We ran optB86b-vdW on a bilayer of BiTeCl (Te-Bi-Cl from the bottom) on BiTeCl (Cl-Bi-Te from the bottom) midway between AcB CaB and AcB AbC stacking (stacking written from the bottom layer up, anion sites capitalized) (remark: not checked against measurements; sensitive to the choice of valence shells) and found that its energy relative to AcB CaB stacking is 25.06 meV per unit cell and its interlayer distance between facing atomic planes is 3.325 Å.